Computed values

Compound; Symmetry; System; measured; Theory; Remark; Magnetization M [Bohr magnetons per atom]
TiCoRhSi; Cmme, #67; 1 + 1 superlattice; -; vdW-DF-cx; -; 0.0
MnFeCo; Cmme, #67; 2 + 2 superlattice; -; DFT (PBEsol); -; 1.7
PrTiGe; P4/nmm; -; -; r2SCAN+SOC; -; 1.2
Ti4CrMoCo2; P4/mmm, #123; 1 + 1 superlattice; -; MVS; -; 0.3
TbYCuInC; Pmm2, #25; 2 + 2 superlattice; -; HSE12s; -; 1.3
VWO4; Pmn21, #31; 2 + 2 superlattice; -; hybrid DFT (HSE06); -; 0.3
Rb2MnBr2Cl2; I4/mmm, #139; 1 + 1 superlattice; -; DFT (r2SCAN); not the ground state; 0.7
MnB2; P6/mmm, #191; -; saturation moment per atom 0.0833 μB (AlB2 type, bulk magnetic measurements); DFT (r2SCAN); not the ground state; 1.0
PtMn2Ni2; P4/m, #83; 1 + 1 superlattice; -; MS-B86bl; -; 1.8
MgZrCo2Ni2; P-4m2, #115; 2 + 2 superlattice; -; hybrid DFT (HSE06); doubtful: the cells may be in different spin or electronic states, so their differences needn't come from the stated change; 0.5
KFeO3; Pm-3m, #221; -; -; LAK; -; 0.9
MnMoIr6; P-3m1, #164; 2 + 2 superlattice; -; DFT (r2SCAN); -; 0.4